Simulation summary

Task: estimate the HSE06 + spin-orbit coupling result for a Zn0.875Cd0.125Se0.0625Te0.9375/Hg0.6875Zn0.3125S0.4375Te0.5625 heterostructure, coherently strained to (001)-oriented GaSb.
Answer: electron barrier from the first layer into the second -1.414 eV, hole barrier from the first layer into the second 0.050 eV, calculated first layer's gap 1.775 eV and calculated second layer's gap 0.412 eV